Calculated properties

With r2SCAN+D3(BJ), we obtain for triclinic ordered Si1.5Ge0.5N2O (space group P1) (remark: doubtful: it includes the strain energy of another functional's geometry) an enthalpy of formation of -1.6 eV atom⁻¹. With PBEsol, we obtain for RhCo4 (space group I4/m) a total magnetic moment per atom of 1.5 μ_B/atom. Calculations on monoclinic cadmium aluminum bismuth telluride (CdAlBiTe) (space group Cm) with HSE06 yield a theoretical bandgap of 0.6 eV. With PET-OMat-S+D3(BJ) (machine-learned potential), we obtain for tetragonal lanthanum lithium sulfide (La5LiS8) (space group I-4) an enthalpy of formation of -2.3 eV atom⁻¹. Calculations on cubic intermetallic CuSn2 (space group Fm-3m) with vdW-DF-cx (remark: without LO-TO splitting) yield a maximum zone-center phonon frequency (no LO-TO splitting) of 133 1/cm. Calculations on tetragonal intermetallic Sc3MgIn2 (space group P4/mmm) with PET-OMat-S (machine-learned potential) yield a C44 of 60.85 GPa and a νH of 0.304. Calculations on rhombohedral ordered MgS0.5Te0.5 (space group R3m) with PET-OMAD-S (machine-learned potential) yield an enthalpy of formation of -1.1 eV atom⁻¹. Calculations on monoclinic ordered Si0.5Sn0.5 (space group C2/c) with HSE06 yield a mass per unit volume of 4.572 g cm⁻³, an average nearest-neighbor distance ⟨dNN⟩ of 2.486 Å, an a of 8.492 Å, a unit-cell edge length b of 8.490 Å, a cell length c of 7.230 Å and a ∠(a, c) of the conventional cell of 125.1 °.